| formula | space group | case | functional | calculated band gap Eg [eV] | lab value |
|---|---|---|---|---|---|
| trigonal Zn2SSe | P3m1 | under biaxial strain of -3% in the (0001) plane | DFT-PBEsol | 1.33 | - |
| 2H-copper aluminum dioxide | P63/mmc | under an applied pressure of 4 GPa | DFT-PBEsol | 2.04 | - |
| trigonal GaAl2P3 | P3m1 | - | GW (G0W0@PBE) | 2.26 | - |
| rock-salt CaS | Fm-3m | +1.2% biaxial strain in the (111) plane | DFT-HSE06 | 3.42 | unstrained CaS (Fm-3m): band gap 4.41 eV |